Simulation summary

PBEsol+D3 gives Na₂SiO₃ (Cmc2₁, #36) a me* of 0.47 mₑ.

GGA-PBEsol gives ZnGePSb (Cc, #9) (remark: doubtful) a me* of 0.04 mₑ.

BLYP gives CuAgAl2O4 (R-3m) (2 + 2 superlattice) a me* of 1.12 mₑ.

r²SCAN gives Li3AgH4Se2S2 (P1) (1 + 1 superlattice) a me* of 0.41 mₑ.

r²SCAN predicts that Ga₂AlInPAs₃ (Pm, #6) (m/n superlattice, m = 1, n = 1) has a me* of 0.08 mₑ.

HISS gives CsScO₂ (R3̄m, #166) a me* of 0.42 mₑ.

GGA-PBEsol gives CsRhS₂ (R3̄m, #166) a me* of 0.36 mₑ.

GLLB-SC gives SnGeS4 (I-4) (1 + 1 superlattice) a me* of 0.45 mₑ.